First-principles data

Formula & Space group & Case & Theory & Result \\
\hline
Ru$_{3}$Rh$_{2}$ & C2/m & +6.75% [001]/[010] shear strain & SevenNet-l3i5 (machine-learned potential) & elastic strain energy 13.63 meV atom⁻¹; shear stress component 4.578 GPa \\
MnFe$_{2}$Co$_{4}$Ni$_{5}$ & Pmmm & - & PBE & net magnetization 1.36 Bohr magnetons per atom \\
RuCoAl$_{2}$ & Fm$\bar{3}$m & - & PBE & unit-cell parameter a 5.869 Å; crystal density 7.029 g/cm3; mean distance to the closest neighbouring atom 2.541 Å \\
C11b Hf$_{2}$Cu & - & +1.6% biaxial (001) strain at constant perpendicular cell length & r2SCAN & wavenumber of the lowest-lying optical phonon at the Brillouin zone centre (negative if imaginary) 116.5 cm^-1 \\